{"formula": "a free-standing (010) film of 6 cation layers cut from polar orthorhombic (Pca21) ZrO2", "case": "polar axis c, 2×1 cell, bare, doped with 1 La for Zr and 1 interstitial H per 54 Å² cell, dopants in the outermost cation layer", "xc": "r2SCAN+rVV10", "remark": "this method missed its lab check; the doped film is only metastable with the dopants in the middle", "seg. energy w.r.t. mid-film (negative means favorable) [eV per La]": -1.662}
{"formula": "antipolar o-HfO2 (001) film (Pbca, freestanding, 6 cation layers thick)", "case": "indexed using lattice constants 10.0 × 5.2 × 5.0 Å, uncoated, 1 V_O and 2 Hf-site La per lateral cell of 52 Å², dopants confined to the second cation plane from the top", "xc": "one-shot HSE06 on r2SCAN+rVV10 orbitals and geometries", "remark": "the same calculation in r2SCAN+rVV10 missed its lab check; includes a lasting rearrangement of the host", "seg. energy w.r.t. mid-film (negative means favorable) [eV per La]": -0.494}